Simulation summary

InPbSb$_{2}$ (indium lead antimonide) (space group R$\bar{3}$m, #166) by DFT-HSE06 -> Debye temperature from elastic constants 176.8 K
intermetallic Ta$_{5}$Ru (space group Cmmm, #65) by DFT-PBEsol -> Debye temperature from elastic constants 279.6 K
intermetallic MgNi$_{2}$In (space group P6$_{3}$/mmc, #194) by PET-OMat-S (machine-learned potential) -> Debye temperature from elastic constants 327.9 K
SrNb2O6 (space group Pbam) by MACE-MPA-0 (machine-learned potential) -> Debye temperature from elastic constants 429.4 K
NaGeP (space group R3m, #160) by N12 -> Debye temperature from elastic constants 348.1 K
BaSr$_{3}$SnGe$_{3}$ (barium strontium tin germanide) (space group Pmm2, #25) by DFT-HSE06 -> Debye temperature from elastic constants 241.1 K
BaZnOTe (space group P63mc) by DFT-PBEsol -> Debye temperature from elastic constants 227.7 K
Pt$_{2}$Ge (platinum germanide) (space group I4/mmm, #139) by DFT-PBEsol -> Debye temperature from elastic constants 247.9 K